First-principles data

We ran GGA-PBEsol on InAlAc2Te4 [Pm, no. 6] and found that its bulk modulus is 48 GPa.
When AlKS2 [I-4m2, no. 119] is calculated with PET-MAD-S 1.6 (machine-learned potential), the bulk modulus is 43 GPa.